DFT results

Calculations on Pd2Au16In9 in Cm, no. 8 (middle pair) with r2SCAN yield a minimum Pd–Pd separation of 3.550 angstrom.

With r2SCAN, we obtain for Ta4PdIr11 in Ama2, no. 40 (far pair) a minimum Pd–Pd separation of 4.788 angstrom.